Compound & Symmetry & Case & Method & Result & observed \\
\hline
Ag2ZnSiO4 & Pc, monoclinic & biaxially strained by -0.8% in the (001) plane & DFT-HSE06 & computed E_g 2.23 eV & - \\
Mo2RhPt & Cmmm, orthorhombic & - & DFT-PBEsol & volume per atom 14.6 Å3/atom & - \\
Ni5In3 & Cmmm, orthorhombic & biaxially strained by -0.8% in the (010) plane & DFT-HSE06 & strain energy 1.177 meV per atom; average in-plane normal stress (+ tensile, − compressive) -1.323 GPa & - \\
W3Pb & Pm-3n, cubic & at the lattice parameters of W3Ge & DFT-PBEsol & bulk elastic modulus 405 GPa & - \\
CsNa2VSe4 & I-42m, tetragonal & - & DFT-PBEsol & Voigt–Reuss–Hill shear modulus 5.71 GPa; E_Hill 15.64 GPa; elastic stiffness coefficient c11 38.79 GPa; elastic stiffness coefficient c12 18.06 GPa; elastic stiffness coefficient c13 11.30 GPa & - \\
Xe & P6_3/mmc, hexagonal & - & HSE06+BSE & exciton binding energy (lowest direct state) 1.509 eV; energy of the first bright exciton 5.873 eV; refractive index at λ = 589 nm from the Bethe–Salpeter equation 1.576 & Xe (fcc, Fm-3m): exciton binding energy 1.02 eV (Wannier series Rydberg from n>1 states; n=1 exciton deviates, exciton series spectra); Xe (solid, Fm-3m): refractive index 1.443 (at 546.1 nm, solid at the triple point) \\
Nb5Ge3 & I4/mcm, tetragonal & - & HSEsol & DOS within ~0.4 eV of E_F 0.340 states/eV per atom & - \\
Mn2B & I4/mcm, tetragonal & under 4 GPa & DFT-PBEsol & DOS within ~0.2 eV of E_F 0.801 states/eV per atom & - \\